{"formula": "aqueous cleavage of the Hf-N bond of Hf(NH2)3-NHHf(NH2)3 (a cluster model of a nitrogen-rich nitride of Hf) by H2O2 (keeping its O-O bond)", "case": "3 extra explicit H2O, [etchant] = 1 M, incoming ligand coordinates to the metal first", "xc": "ωB97M-V/SMD//B3LYP-D4", "remark": "this method missed its lab check; includes the metal's uptake of water; the metal may hold too few waters; forms with a further bridge, which can be much lower, were left out", "ΔG‡(TS2, H transfer) measured from the separated reactants at 25 °C [kJ mol⁻¹]": -417.5}
{"formula": "the aqueous cleavage of the Ge-O bond of Ge(GeH3)(OH)2-OGeH3 (a cluster model of germanium's native oxide) by HF", "case": "3 further explicit waters, etchant at 1 mol/L, associative path", "xc": "PBE0-D3(BJ)/SMD//B3LYP-D4", "remark": "this method missed its lab check; in ωB97M-V/SMD it lies below a neighboring minimum, so is no barrier from that side", "ΔG(TS2, 2 H transfers) vs. separated reactants at 25 °C [kJ mol⁻¹]": 47.5, "ΔG(separated reactants → H-transfer TS3) at 25 °C [kJ mol⁻¹]": 46.0}